First-principles data

Ni3Ca2 [Cmce] | r²SCAN | Ca 3d contribution to N(E_F) in states per eV per Ca atom 0.14 | Ni 3d contribution to N(E_F) in states per eV per Ni atom 0.56